PdNiSi2 (palladium nickel silicide) (P2_1/m), neutral antisite Ni on the Si sublattice (6-fold site), 32-atom cell, from the pure elements
functional: r2SCAN meta-GGA
remark: doubtful: it includes the strain energy of another functional's geometry
E_f: 1.55 eV

AlSb (aluminium antimonide), (110)-oriented slab, about 9 Å thick
functional: HSE06@PBE
calculated smallest direct gap: 1.801 eV

HfSiO4 (hafnium(IV) silicate) (F-43m), neutral Hf vacancy, 24-atom cell, from the pure elements
functional: DFT (PBEsol)
E_f: 18.00 eV

TiH2 (titanium(II) hydride), (111)-oriented slab, about 10 Å thick, with F for the outermost H
functional: DFT (PBE)
work function: 4.04 eV

MgCdZnO3 (magnesium cadmium zinc oxide) (P2_1/m), (1 0 0) surface plane, 16.4 Å film
functional: DFT (PBEsol)
calculated bandgap energy: 0.00 eV

nickeline (nickel monoarsenide), (10-10) surface plane, 9.5 Å film
functional: DFT (PBE)
near-Fermi-level density of states (DOS, window half-width ≈ 0.2 eV): 0.698 states/eV per atom

L12 Pt3V(1 1 1) slab, 11.3 Å film
functional: DFT (PBE)
γ_surf: 1.69 J/m2

HfSnS4 (hafnium tin sulfide) (Imma), (1 1 0) surface plane, 7.7 Å film
functional: DFT (PBE)
electron affinity (EA): 5.21 eV